Simulation summary

| Formula | Symmetry | Case | Theory | Result |
|---|---|---|---|---|
| Mo3Si4 | No. 139 | V_Mo^× defect (14-fold site), Si-rich environment, 35 atoms per supercell | DFT-PBEsol | formation enthalpy 2.15 eV |
| MgCd2S2Te | No. 156 | (11-20) facet, thickness t = 6.4 Å | DFT-HSE06 | calculated energy gap 2.60 eV |